Calculated properties

Q: What does r²SCAN give for vacancy-mediated migration of Sb in Ti5Si3 (P63/mcm, #193) (starting from an Sb_Ti–V_Ti pair, whose minimum-energy arrangement puts Sb on the Si sublattice)?
A: The magnetic moment of Sb in the lowest-energy state is 0 μ_B, the relaxation volume in the lowest-energy state is -1.4 Å^3, the shortest Sb–Ti interatomic distance in the most stable configuration is 2.66 angstrom and the shortest Sb–Si interatomic distance in the most stable configuration is 2.79 angstrom.

Q: What does r²SCAN give for vacancy-mediated migration of Sb in Ta2AlC (P63/mmc, #194) (occupying the Al lattice site, associated with a missing Al atom)?
A: The magnetic moment of Sb at the transition state is 0 μ_B, the relaxation volume ΔV_rel at the transition state is 3.9 Å^3, the minimum Sb-Ta distance at the transition state is 2.82 angstrom and the minimum Sb-Al distance at the transition state is 2.92 angstrom.